Computed values

F⁻-promoted hydrolytic rupture of the silicon–silicon bond in a Si(SiH3)2(OH)-SiH3 cluster representing silicon in aqueous medium, with 3 extra water molecules treated explicitly, 1 mol L⁻¹ etchant, direct pathway involving no adduct by ωB97M-V/C-PCM//B3LYP-D4 (remark: this method missed its lab check) → activation free energy at 25 °C (largest rise from the reactants or any earlier minimum) 75.6 kJ/mol, lg(k/s⁻¹) per bond from Eyring theory at 25 °C and c(etchant) = 1 mol/L -0.5
aqueous reaction Si(OH)3-NHSiH3 + H2PO4⁻ (Si–N scission, SiN_x cluster model), 1 M etchant, 3 more waters treated explicitly, associative channel by ωB97M-V/C-PCM//B3LYP-D4 (remark: this method missed its lab check; ωB97M-V's Si-N barriers are far below those from measured etch rates) → activation free energy at 25 °C (largest rise from the reactants or any earlier minimum) 63.4 kJ/mol, lg(k/s⁻¹) per bond from Eyring theory at 25 °C and c(etchant) = 1 mol/L 1.7
Si-Si bond cleavage in Si(OH)3-SiH3 (a cluster model of silicon) by F⁻ in aqueous solution, 1 M etchant, 6 more waters treated explicitly, associative channel by LC-ωPBE-D3(BJ)/SMD//B3LYP-D4 (remark: this method missed its lab check) → activation free energy at 25 °C (largest rise from the reactants or any earlier minimum) 60.9 kJ/mol, lg(k/s⁻¹) per bond from Eyring theory at 25 °C and c(etchant) = 1 mol/L 2.1
the aqueous cleavage of the Ge-Ge bond of GeH2F-GeH3 (a cluster model of germanium) by water, 3 further explicit waters, in pure water, an alternative to the lowest path found, associative path by ωB97M-V/SMD//B3LYP-D4 (remark: this method missed its lab check; rough, as a constrained structure stands in for a saddle; ωB97M-V's barriers for Ge and SiGe are far above those from measured etch rates) → activation free energy at 25 °C (largest rise from the reactants or any earlier minimum) 156.2 kJ/mol
aqueous cleavage of the Si-O bond of Si(OSi(OH)3)2F-OSi(OH)3 (a cluster model of SiO2) by water (helped by H3PO4), 1 M etchant, 3 more waters treated explicitly, associative channel by ωB97M-V/SMD//B3LYP-D4 (remark: this method missed its lab check) → activation free energy at 25 °C (largest rise from the reactants or any earlier minimum) 66.7 kJ/mol, lg(k/s⁻¹) per bond from Eyring theory at 25 °C and c(etchant) = 1 mol/L 1.1, log k2 (Eyring, per bond, k2 in M⁻¹ s⁻¹, 25 °C, infinite dilution) 1.1
aqueous cleavage of the Ge-F bond of [GeF5-F]²⁻ by acid hydrolysis with H3O⁺, 3 further explicit waters, etchant at 1 mol/L, an alternative to the lowest path found, dissociative path by LC-ωPBE-D3(BJ)/SMD//B3LYP-D4 (remark: this method missed its lab check; the vibrations don't confirm a saddle) → activation free energy at 25 °C (largest rise from the reactants or any earlier minimum) 80.1 kJ/mol
aqueous Si(OH)3-CH(SiH3)2 + HF reaction (Si-C cleavage, SiC or SiCO cluster model), 1 M etchant, 3 more waters treated explicitly, associative channel by PBE0-D3(BJ)/SMD//B3LYP-D4 (remark: this method missed its lab check) → activation free energy at 25 °C (largest rise from the reactants or any earlier minimum) 129.2 kJ/mol, lg(k/s⁻¹) per bond from Eyring theory at 25 °C and c(etchant) = 1 mol/L -9.8
aqueous-phase H2O2 oxidation of the SiH2(SiH3)-SiH3 cluster model of Si at its Si-Si bond, reactants plus 3 explicit H2O, etchant conc. 1 M, multistep oxidative route by PBE0-D3(BJ)/SMD//B3LYP-D4 (remark: this method missed its lab check) → activation free energy at 25 °C (largest rise from the reactants or any earlier minimum) 119.3 kJ/mol, lg(k/s⁻¹) per bond from Eyring theory at 25 °C and c(etchant) = 1 mol/L -8.1